Relaxed structures from a DFT study of interstitial O near the interface of amorphous HfO2 on amorphous InGaZn4O7

They can include metastable forms and reference structures, such as a clean host or a free molecule. Learned potentials proposed many of the starting structures, and made any amorphous part.

A periodic cell (Ga11Hf40In11O158Zn44, charge +1, net moment 1 μB), relaxed in r2SCAN:
264
Lattice="11 0 0 0 11 0 0 0 26.5684" pbc="T T T"
O 4.354 8.616 0.238
O 10.963 7.098 0.546
O 2.946 6.472 0.695
O 9.729 9.457 0.845
In 1.435 2.464 0.881
O 6.784 8.852 0.896
Zn 7.405 7.011 1.09
Zn 0.173 10.746 1.063
O 6.193 5.501 1.304
Zn 5.945 1.737 1.425
O 1.274 4.436 1.492
O 1.869 9.945 1.503
O 5.192 10.934 1.528
Zn 2.835 8.329 1.559
In 7.98 10.415 1.581
Zn 4.445 5.969 1.979
O 10.86 1.5 2.057
Zn 3.345 0.024 2.177
Zn 10.193 7.879 2.19
O 7.803 1.358 2.287
O 5.332 3.223 2.442
O 2.626 1.814 2.484
Zn 5.561 9.035 2.499
O 8.874 4.054 2.681
Zn 6.897 4.292 2.695
Ga 9.29 2.294 2.78
O 8.453 7.198 2.76
O 4.243 7.737 2.913
Zn 1.481 5.128 3.243
O 3.466 5.361 3.613
O 0.124 6.467 3.649
O 7.05 9.883 3.563
Zn 0.991 1.794 3.738
In 3.748 3.168 3.729
O 10.264 9.134 3.902
O 3.994 10.548 4.019
In 9.039 5.659 4.113
Zn 5.803 0.177 4.367
O 9.95 1.835 4.524
O 1.727 3.479 4.451
Zn 8.231 8.666 4.484
O 7.067 4.849 4.599
Ga 3.61 6.979 4.644
O 2.193 8.317 4.558
Zn 10.156 10.898 4.733
Ga 0.408 7.915 4.768
O 5.07 2.034 4.99
O 1.268 0.255 5.099
Ga 2.74 9.99 5.171
Zn 6.396 3.331 5.5
O 8.282 7.152 5.661
O 5.052 7.343 5.731
Zn 1.057 4.66 5.919
O 10.054 4.93 5.857
Zn 9.576 3.035 6.112
Zn 6.532 6.11 6.095
O 8.893 10.336 6.099
O 2.401 6.072 6.24
O 6.017 10.819 6.367
Ga 1.189 1.331 6.641
O 0.101 7.907 6.575
Zn 4.689 1.289 6.74
O 7.782 2.39 6.731
Zn 5.371 8.958 6.741
Ga 7.7 0.47 6.93
O 0.474 2.979 6.931
O 5.354 4.47 6.872
O 3.295 9.453 6.886
In 9.471 6.55 7.326
O 2.868 1.104 7.375
Zn 10.222 9.543 7.382
Zn 3.721 5.284 7.48
Zn 2.002 7.659 7.546
O 0.078 0.304 7.699
O 7.628 5.509 7.965
O 6.357 8.332 8.345
In 6.582 3.639 8.425
O 5.235 1.999 8.486
Ga 2.672 10.449 8.46
O 7.706 0.256 8.745
Zn 0.65 3.877 8.723
O 10.692 5.56 8.735
O 3.489 6.895 8.833
O 9.409 8.371 8.755
O 1.444 9.095 8.822
O 2.614 4.142 8.872
Zn 3.326 2.352 9.195
Ga 0.236 0.925 9.438
Zn 4.64 8.35 9.442
Zn 5.755 0.528 9.61
In 6.742 6.454 9.6
O 4.199 10.243 9.588
O 2.045 0.777 9.811
O 10.678 2.598 9.817
In 7.719 9.336 9.799
O 5.343 4.892 10.017
In 10.953 8.941 10.321
Zn 8.27 1.353 10.427
O 7.37 3.119 10.409
In 3.285 5.51 10.44
O 10.104 10.879 10.386
Ga 10.284 5.916 10.468
O 8.43 6.124 10.88
O 6.053 7.992 10.852
O 4.07 2.102 11.033
O 0.547 7.106 11.078
O 6.908 10.983 11.092
Zn 5.573 3.356 11.359
O 8.941 8.865 11.506
In 3.327 10.992 11.518
Zn 8.411 4.274 11.646
O 10.412 4.559 11.734
Zn 10.767 2.636 11.774
O 1.583 9.803 11.92
O 2.28 4.599 12.069
O 3.708 6.892 12.094
Zn 2.067 7.964 12.182
Zn 9.406 10.633 12.244
O 9.08 1.609 12.296
Zn 2.743 2.678 12.397
Zn 8.29 7.387 12.553
Ga 5.166 7.954 12.558
O 4.703 9.742 12.581
Zn 6.371 10.786 12.939
O 1.015 1.839 12.979
Zn 0.557 5.469 13.073
O 5.139 4.019 13.155
O 6.53 7.036 13.426
O 3.709 0.952 13.452
O 8.173 4.12 13.574
Zn 3.489 5.148 13.581
Zn 1.04 10.882 13.688
O 6.539 1.621 13.778
O 1.375 7.143 13.788
Ga 8.268 2.287 13.863
O 9.537 6.683 13.895
O 10.201 9.993 13.881
Zn 6.47 5.092 13.989
Zn 10.735 8.145 14.333
O 7.15 9.599 14.288
O 2.949 3.225 14.408
O 10.928 4.298 14.65
Zn 4.065 10.275 14.597
Hf 4.803 2.245 14.667
O 4.5 8.237 14.744
O 2.167 9.745 14.889
Hf 1.129 2.715 14.986
O 9.308 1.548 15.19
Hf 9.276 5.282 15.359
O 3.114 5.783 15.398
Hf 2.562 7.739 15.433
Hf 8.729 10.349 15.365
Hf 6.484 7.862 15.533
O 0.978 0.882 15.61
O 7.255 5.915 15.621
O 4.751 0.707 16.024
O 5.119 3.789 16.013
O 8.453 8.373 16.127
O 8.198 3.782 16.249
O 0.626 7.97 16.177
O 7.514 0.486 16.535
O 10.233 10.036 16.627
O 1.819 3.341 16.824
Hf 1.296 10.311 16.875
O 5.354 6.583 17.023
O 5.857 9.116 17.022
Hf 3.39 4.646 17.06
Hf 8.717 2.076 17.229
O 9.805 6.057 17.156
O 2.877 8.805 17.207
Hf 6.585 4.734 17.371
Hf 10.065 8.078 17.463
Hf 5.834 0.077 17.657
O 1.928 0.728 18.101
O 10.234 3.53 18.088
Hf 4.432 7.937 18.205
O 10.148 1.06 18.315
O 7.247 2.893 18.35
O 2.945 6.221 18.264
Hf 0.901 2.338 18.535
O 4.86 4.264 18.475
O 0.275 9.45 18.684
O 7.654 5.828 18.751
O 8.722 8.712 18.929
O 7.507 0.317 18.998
O 4.723 9.894 18.98
O 5.086 1.508 19.218
Hf 9.524 5.114 19.181
O 2.293 3.801 19.265
O 0.323 6.91 19.377
Hf 9.373 10.633 19.575
O 5.635 7.438 19.828
Hf 4.171 3.248 20.075
Hf 1.875 5.706 20.055
Hf 7.189 1.991 20.311
Hf 7.647 7.712 20.288
O 8.606 3.675 20.439
Hf 1.044 8.771 20.38
O 2.809 7.636 20.502
O 2.375 10.322 20.541
O 0.603 2.022 20.559
Hf 4.338 10.992 20.554
O 10.937 4.684 20.736
O 8.971 1.136 20.874
O 9.018 6.455 20.867
O 5.889 3.438 21.097
O 3.619 5.088 21.129
O 10.866 10.374 21.112
O 3.305 1.681 21.188
O 8.332 9.542 21.331
O 6.162 0.51 21.418
Hf 9.975 2.748 21.604
Hf 4.665 7.456 21.64
Hf 1.566 0.698 21.819
O 4.689 9.481 21.918
O 10.898 8.041 22.111
O 6.692 7.979 22.16
O 1.438 6.048 22.263
Hf 10.289 5.919 22.357
O 7.83 2.525 22.711
O 5.617 5.899 22.689
Hf 6.592 10.062 22.73
Hf 6.636 4.128 22.893
Hf 9.788 9.938 22.886
O 10.881 1.267 23.015
O 1.716 9.766 23.015
O 1.95 3.498 23.088
Hf 3.234 4.928 23.144
O 10.327 3.964 23.241
O 8.27 5.602 23.276
O 3.512 7.251 23.339
Hf 1.478 7.764 23.502
O 8.229 0.003 23.604
O 4.747 3.528 23.67
O 2.367 1.092 23.773
O 8.689 8.411 23.906
Hf 7.045 7.091 24.104
O 5.71 0.584 24.166
Hf 0.754 2.632 24.406
O 10.91 6.72 24.466
O 5.913 8.838 24.508
O 10.817 9.616 24.698
Hf 7.462 1.571 24.77
Hf 4.072 1.923 24.812
O 7.376 3.745 24.92
Zn 9.191 4.572 24.89
O 2.465 5.711 24.9
Hf 1.846 10.48 24.992
O 9.565 1.951 25.091
O 5.561 6.131 25.282
O 2.177 8.466 25.292
Hf 3.886 7.21 25.513
O 3.673 0.06 25.739
O 2.533 2.916 25.716
O 10.989 4.087 25.726
Hf 9.821 8.09 25.652
O 8.259 6.774 25.857
O 0.81 0.915 26.035
Hf 5.515 10.125 26.096
O 5.54 2.433 26.154
Zn 6.044 4.41 26.234
O 7.284 0.178 26.261
O 9.035 2.166 26.292
Hf 1.12 5.625 26.452

A periodic cell (Ga11Hf40In11O158Zn44, charge +1, net moment 1 μB), relaxed in r2SCAN:
264
Lattice="11 0 0 0 11 0 0 0 26.5684" pbc="T T T"
O 4.488 8.572 0.146
O 10.857 7.046 0.582
O 2.947 6.525 0.68
In 1.518 2.51 0.842
O 6.809 8.973 0.967
Zn 0.138 10.753 1.011
O 9.675 9.493 1.141
Zn 7.359 7.119 1.159
O 1.998 10.049 1.18
O 6.165 5.576 1.316
Zn 5.953 1.814 1.453
O 1.337 4.465 1.488
Zn 2.947 8.421 1.465
O 5.267 10.995 1.562
In 7.987 10.532 1.696
O 10.873 1.577 2.009
Zn 4.421 6.023 2.003
Zn 3.395 0.089 2.107
Zn 10.136 7.906 2.244
O 7.785 1.488 2.345
O 2.65 1.854 2.478
O 5.354 3.289 2.515
Zn 5.578 9.116 2.572
O 8.896 4.137 2.681
Zn 6.917 4.372 2.704
Ga 9.321 2.376 2.772
O 8.388 7.236 2.839
O 4.24 7.81 2.898
Zn 1.455 5.172 3.242
O 3.444 5.424 3.622
O 7.046 9.957 3.647
Zn 0.99 1.833 3.703
In 3.732 3.226 3.745
O 0.109 6.508 3.668
O 10.257 9.162 4.003
O 3.979 10.58 3.978
In 9.03 5.704 4.153
Zn 5.77 0.248 4.389
O 1.714 3.521 4.443
O 9.966 1.879 4.514
Zn 8.23 8.716 4.541
O 7.066 4.883 4.619
Ga 3.597 7.036 4.645
O 2.184 8.362 4.557
Zn 10.15 10.947 4.749
Ga 0.41 7.939 4.81
O 5.035 2.078 5.014
O 1.281 0.31 5.083
Ga 2.74 10.038 5.16
Zn 6.381 3.364 5.499
O 8.266 7.189 5.71
O 5.047 7.392 5.718
Zn 1.05 4.692 5.925
O 10.05 4.96 5.877
Zn 9.57 3.064 6.112
Zn 6.518 6.15 6.107
O 8.886 10.388 6.122
O 2.393 6.106 6.246
O 5.996 10.863 6.387
Ga 1.19 1.365 6.634
O 0.107 7.92 6.615
O 7.773 2.425 6.73
Zn 5.36 8.998 6.747
Zn 4.676 1.329 6.764
Ga 7.682 0.51 6.939
O 0.467 3.007 6.931
O 5.348 4.512 6.878
O 3.292 9.507 6.875
O 2.858 1.15 7.393
In 9.464 6.574 7.352
Zn 10.207 9.569 7.381
Zn 3.711 5.312 7.484
Zn 1.988 7.673 7.573
O 0.101 0.314 7.694
O 7.625 5.528 7.986
O 6.348 8.357 8.346
In 6.579 3.67 8.428
O 5.232 2.036 8.5
Ga 2.667 10.48 8.459
Zn 0.645 3.895 8.726
O 10.694 5.579 8.743
O 7.697 0.288 8.751
O 3.488 6.917 8.839
O 9.402 8.399 8.761
O 1.462 9.116 8.844
O 2.608 4.168 8.878
Zn 3.317 2.378 9.204
Ga 0.235 0.942 9.432
Zn 4.633 8.378 9.445
Zn 5.746 0.562 9.624
In 6.733 6.478 9.609
O 4.197 10.272 9.587
O 2.04 0.801 9.823
O 10.671 2.612 9.814
In 7.709 9.363 9.798
O 5.341 4.913 10.028
In 10.948 8.962 10.319
Zn 8.271 1.375 10.418
O 7.365 3.138 10.409
In 3.287 5.527 10.446
O 10.099 10.897 10.376
Ga 10.283 5.934 10.473
O 8.429 6.141 10.88
O 6.048 8.018 10.855
O 4.072 2.118 11.034
O 6.905 0.004 11.096
O 0.546 7.126 11.072
Zn 5.571 3.372 11.362
In 3.318 0.008 11.518
O 8.936 8.886 11.501
Zn 8.415 4.286 11.631
O 10.415 4.567 11.727
Zn 10.773 2.644 11.773
O 1.575 9.817 11.92
O 2.284 4.61 12.075
O 3.707 6.907 12.091
Zn 2.069 7.979 12.161
Zn 9.401 10.651 12.235
O 9.081 1.624 12.282
Zn 2.745 2.686 12.398
Zn 8.287 7.405 12.54
Ga 5.16 7.97 12.562
O 4.693 9.757 12.578
Zn 6.361 10.799 12.935
O 1.016 1.845 12.984
Zn 0.573 5.465 13.058
O 5.137 4.03 13.161
O 6.533 7.044 13.414
O 3.709 0.967 13.452
O 8.176 4.127 13.559
Zn 3.483 5.147 13.608
Zn 1.033 10.896 13.684
O 6.533 1.633 13.775
Ga 8.261 2.294 13.844
O 1.381 7.142 13.763
O 9.54 6.689 13.868
O 10.197 10.004 13.869
Zn 6.473 5.104 13.971
Zn 10.735 8.152 14.294
O 7.133 9.604 14.279
O 2.956 3.236 14.397
O 10.939 4.296 14.635
Zn 4.066 10.287 14.591
Hf 4.803 2.255 14.675
O 4.501 8.233 14.722
O 2.168 9.765 14.88
Hf 1.145 2.726 14.993
O 9.298 1.542 15.164
Hf 9.277 5.279 15.319
O 3.097 5.783 15.436
Hf 2.562 7.74 15.399
Hf 8.717 10.35 15.353
Hf 6.489 7.858 15.515
O 0.962 0.901 15.634
O 7.255 5.912 15.604
O 4.752 0.703 16.014
O 5.114 3.789 16.033
O 0.624 7.977 16.128
O 8.446 8.363 16.096
O 8.202 3.784 16.227
O 7.517 0.483 16.541
O 10.217 10.028 16.608
O 1.855 3.325 16.826
Hf 1.284 10.291 16.852
O 5.362 6.56 17.007
O 5.855 9.105 17.016
Hf 3.4 4.661 17.114
O 9.805 6.035 17.108
Hf 8.743 2.079 17.187
O 2.87 8.767 17.187
Hf 6.601 4.728 17.36
Hf 10.067 8.044 17.421
Hf 5.821 0.07 17.66
O 1.934 0.665 18.13
O 10.258 3.523 18.063
Hf 4.45 7.926 18.172
O 10.145 1.044 18.292
O 7.243 2.847 18.305
O 2.978 6.227 18.345
Hf 0.913 2.297 18.518
O 4.895 4.268 18.5
O 0.303 9.391 18.611
O 7.687 5.833 18.752
O 8.746 8.645 18.905
O 7.472 0.241 19.003
O 4.664 9.883 18.97
O 5.085 1.48 19.203
O 2.311 3.79 19.245
Hf 9.576 5.104 19.177
O 0.291 6.821 19.305
Hf 9.353 10.598 19.545
O 5.625 7.417 19.804
Hf 4.183 3.221 20.077
Hf 1.837 5.65 20.102
Hf 7.201 1.963 20.247
Hf 7.658 7.641 20.252
Hf 1.052 8.738 20.314
O 8.623 3.635 20.371
O 0.613 2.006 20.528
Hf 4.325 10.953 20.576
O 10.934 4.676 20.738
O 2.73 7.552 20.661
O 8.966 1.118 20.83
O 2.382 10.233 20.776
O 8.96 6.374 20.976
O 10.877 10.344 21.019
O 3.296 1.659 21.134
O 5.905 3.354 21.113
O 3.596 4.993 21.205
O 8.384 9.483 21.272
O 6.144 0.5 21.409
Hf 9.987 2.752 21.576
Hf 4.706 7.341 21.637
Hf 1.548 0.748 21.873
O 4.692 9.406 21.917
O 0.022 7.935 21.966
O 6.715 7.991 22.134
O 1.402 5.889 22.348
Hf 10.227 5.925 22.487
O 5.873 5.856 22.554
O 7.944 2.531 22.728
Hf 6.598 10.026 22.679
Hf 9.916 9.772 22.783
Hf 6.566 4.018 22.934
O 10.855 1.241 22.977
O 1.833 3.175 23.002
O 10.367 3.969 23.198
Hf 2.981 4.692 23.165
O 3.612 7.102 23.323
O 1.111 9.758 23.298
Hf 1.603 7.706 23.425
O 8.293 5.376 23.543
O 8.308 10.819 23.513
O 4.671 3.501 23.612
O 2.595 0.809 23.727
O 8.972 8.05 23.665
Hf 7.106 7.039 24.026
O 5.803 0.599 24.207
Hf 0.561 2.524 24.509
O 0.071 6.82 24.496
O 6.155 8.88 24.504
Hf 7.819 1.403 24.654
Hf 4.127 1.866 24.76
Zn 9.142 4.109 24.871
O 2.481 5.651 24.915
O 7.139 3.468 25.006
O 10.035 10.023 25.008
O 2.454 8.482 25.104
O 9.543 2.187 25.16
O 5.629 6.057 25.168
Hf 2.019 10.474 25.181
Hf 3.95 7.113 25.493
O 2.519 2.874 25.576
O 0.033 4.144 25.726
Hf 9.773 8.016 25.654
O 0.226 9.517 25.713
O 3.83 0.123 25.873
O 8.116 6.961 25.915
O 0.853 0.99 26.006
Hf 5.659 10.14 26.104
O 7.362 0.35 26.334
O 5.272 2.643 26.345
Zn 5.976 4.464 26.28
Hf 1.106 5.664 26.462

A periodic cell (Ga11Hf40In11O158Zn44, charge +1, net moment 1 μB), relaxed in r2SCAN:
264
Lattice="11 0 0 0 11 0 0 0 26.5684" pbc="T T T"
O 1.145 0.382 0.066
O 4.36 8.618 0.213
O 10.952 7.088 0.518
O 2.948 6.477 0.727
O 6.777 8.954 0.911
O 9.73 9.436 0.864
In 1.468 2.421 0.986
Zn 7.34 7.089 1.109
O 6.198 5.518 1.312
Zn 5.881 1.795 1.431
O 1.27 4.416 1.503
O 5.162 10.979 1.514
Zn 2.923 8.299 1.623
Zn 0.217 10.451 1.598
In 8.016 10.5 1.555
Zn 4.466 5.968 2.015
O 10.856 1.489 2.117
O 1.918 9.8 2.088
Zn 10.148 7.799 2.164
Zn 3.392 0.029 2.313
O 7.801 1.43 2.287
O 2.654 1.814 2.591
O 5.379 3.254 2.559
Zn 5.596 9.112 2.552
O 8.917 4.091 2.711
Zn 6.942 4.335 2.707
Ga 9.296 2.322 2.829
O 8.413 7.215 2.786
O 4.356 7.733 2.96
Zn 1.482 5.157 3.247
O 3.46 5.391 3.635
O 0.125 6.515 3.623
O 7.111 9.959 3.567
Zn 0.986 1.839 3.812
In 3.765 3.208 3.8
O 10.3 9.2 3.861
In 9.049 5.69 4.148
O 4.11 10.52 4.107
Zn 5.887 0.237 4.417
O 1.729 3.53 4.473
Zn 8.251 8.703 4.482
O 9.96 1.863 4.573
O 7.093 4.874 4.63
O 2.244 8.307 4.631
Ga 3.659 6.994 4.673
Ga 0.439 7.971 4.733
Zn 10.174 10.927 4.777
O 5.087 2.049 5.04
O 1.306 0.271 5.13
Ga 2.778 9.999 5.186
Zn 6.416 3.352 5.51
O 8.306 7.194 5.665
O 5.076 7.348 5.789
O 10.078 4.962 5.875
Zn 1.075 4.694 5.956
Zn 6.562 6.129 6.129
O 8.916 10.347 6.121
Zn 9.596 3.072 6.156
O 2.424 6.08 6.277
O 6.062 10.839 6.406
O 0.114 7.937 6.542
Ga 1.213 1.35 6.671
Zn 4.715 1.285 6.777
O 7.806 2.414 6.758
Zn 5.395 8.985 6.759
O 0.497 3.001 6.947
O 5.366 4.475 6.887
O 3.33 9.482 6.913
Ga 7.741 0.493 6.96
In 9.494 6.589 7.331
O 2.888 1.129 7.408
Zn 10.267 9.556 7.395
Zn 3.747 5.301 7.504
Zn 2.024 7.679 7.534
O 0.078 0.335 7.708
O 7.64 5.537 7.959
In 6.601 3.654 8.431
O 6.38 8.353 8.364
O 5.259 2.01 8.511
Ga 2.687 10.461 8.476
Zn 0.666 3.894 8.742
O 10.703 5.574 8.732
O 7.74 0.277 8.769
O 3.505 6.918 8.849
O 9.434 8.384 8.757
O 1.439 9.115 8.802
O 2.626 4.154 8.887
Zn 3.341 2.365 9.2
Ga 0.242 0.939 9.451
Zn 4.655 8.369 9.457
Zn 5.765 0.545 9.64
In 6.745 6.471 9.6
O 4.209 10.258 9.606
O 2.048 0.786 9.826
O 10.676 2.612 9.817
In 7.739 9.35 9.802
O 5.352 4.907 10.018
In 10.972 8.954 10.329
Zn 8.281 1.371 10.428
O 7.377 3.135 10.411
In 3.293 5.526 10.444
O 10.119 10.886 10.398
Ga 10.288 5.934 10.462
O 8.436 6.139 10.871
O 6.059 8.001 10.866
O 4.081 2.109 11.036
O 0.562 7.112 11.068
O 6.923 10.988 11.103
Zn 5.579 3.368 11.355
In 3.323 0.002 11.524
O 8.953 8.87 11.505
Zn 8.415 4.293 11.638
O 10.412 4.571 11.724
Zn 10.761 2.649 11.772
O 1.583 9.8 11.912
O 2.276 4.608 12.06
O 3.712 6.892 12.105
Zn 2.074 7.965 12.176
Zn 9.399 10.642 12.243
O 9.081 1.618 12.292
Zn 2.741 2.688 12.379
Zn 8.283 7.397 12.542
Ga 5.163 7.963 12.569
O 4.699 9.752 12.58
Zn 6.366 10.791 12.94
O 1.017 1.836 12.957
O 5.133 4.024 13.149
Zn 0.563 5.47 13.059
O 6.533 7.036 13.421
O 3.695 0.955 13.45
O 8.166 4.124 13.56
Zn 3.485 5.153 13.577
Zn 1.032 10.882 13.673
O 6.527 1.628 13.767
O 1.37 7.142 13.774
Ga 8.255 2.29 13.852
O 9.531 6.681 13.877
O 10.196 9.993 13.876
Zn 6.463 5.097 13.976
Zn 10.726 8.142 14.316
O 7.144 9.594 14.277
O 2.943 3.231 14.384
O 10.921 4.289 14.623
Zn 4.06 10.278 14.591
Hf 4.792 2.252 14.656
O 4.496 8.233 14.722
O 2.16 9.748 14.872
Hf 1.124 2.711 14.957
O 9.294 1.544 15.174
Hf 9.265 5.272 15.326
O 3.101 5.783 15.393
Hf 2.558 7.739 15.412
Hf 8.722 10.34 15.358
Hf 6.487 7.858 15.519
O 0.952 0.883 15.592
O 7.246 5.911 15.609
O 4.739 0.709 16.007
O 5.104 3.793 16.007
O 8.447 8.361 16.11
O 8.177 3.776 16.22
O 0.621 7.969 16.152
O 7.504 0.48 16.519
O 10.214 10.024 16.629
O 1.816 3.341 16.791
Hf 1.281 10.3 16.848
O 5.343 6.577 17.005
O 5.847 9.112 17.003
Hf 3.376 4.656 17.061
O 9.79 6.037 17.119
Hf 8.704 2.079 17.2
O 2.872 8.803 17.184
Hf 6.575 4.73 17.35
Hf 10.073 8.046 17.454
Hf 5.82 0.074 17.638
O 10.22 3.53 18.05
O 1.922 0.721 18.061
Hf 4.426 7.935 18.178
O 10.13 1.053 18.284
O 7.215 2.876 18.311
O 2.927 6.232 18.262
Hf 0.891 2.332 18.476
O 4.854 4.274 18.466
O 0.292 9.417 18.645
O 7.651 5.845 18.737
O 8.722 8.669 18.917
O 7.476 0.294 18.979
O 4.724 9.884 18.968
O 5.079 1.503 19.201
O 2.278 3.809 19.221
Hf 9.534 5.117 19.157
O 0.254 6.862 19.307
Hf 9.342 10.616 19.523
O 5.588 7.402 19.816
Hf 1.826 5.694 20.04
Hf 4.149 3.254 20.054
Hf 7.61 7.653 20.246
Hf 7.166 1.984 20.277
O 8.596 3.642 20.363
Hf 1.051 8.786 20.356
O 0.595 2.025 20.488
O 2.754 7.607 20.526
O 2.362 10.339 20.474
Hf 4.325 10.988 20.533
O 10.916 4.683 20.713
O 8.942 1.112 20.832
O 8.934 6.391 20.926
O 10.836 10.357 21.049
O 3.284 1.69 21.128
O 5.863 3.42 21.092
O 3.583 5.079 21.119
O 8.28 9.499 21.281
O 6.14 0.503 21.417
Hf 9.968 2.731 21.527
Hf 4.631 7.395 21.635
Hf 1.548 0.719 21.767
O 4.665 9.447 21.888
O 10.879 7.996 22.027
O 6.653 7.938 22.14
O 1.388 6.002 22.272
Hf 10.227 5.897 22.402
O 7.819 2.522 22.673
O 5.618 5.857 22.672
Hf 6.556 10.002 22.677
Hf 9.789 9.8 22.781
O 10.859 1.271 22.922
Hf 6.524 4.063 22.924
O 1.714 9.697 22.872
O 1.873 3.444 23.06
Hf 3.127 4.878 23.131
O 10.284 3.959 23.162
O 3.482 7.196 23.34
O 8.208 5.459 23.426
Hf 1.441 7.743 23.458
O 8.254 10.878 23.561
O 2.413 1.019 23.664
O 4.644 3.498 23.658
O 8.735 8.264 23.786
Hf 7.033 7.063 24.1
O 5.702 0.646 24.206
Hf 0.577 2.662 24.386
O 10.906 6.686 24.435
O 5.98 8.88 24.499
O 10.86 9.452 24.548
Hf 7.644 1.468 24.62
Hf 4.021 1.879 24.814
Zn 9.076 4.203 24.847
Hf 1.84 10.439 24.837
O 7.182 3.563 24.995
O 2.483 5.62 24.951
O 9.454 2.232 25.108
O 2.185 8.452 25.24
O 5.542 6.118 25.278
O 0.314 0.807 25.503
Hf 3.852 7.184 25.525
Hf 9.822 8.049 25.618
O 2.272 2.724 25.689
O 10.918 4.173 25.696
O 3.657 10.986 25.67
O 8.164 6.937 25.89
Hf 5.523 10.157 26.093
O 7.274 0.354 26.29
O 5.105 2.606 26.347
Zn 5.88 4.406 26.272
Hf 1.096 5.595 26.456
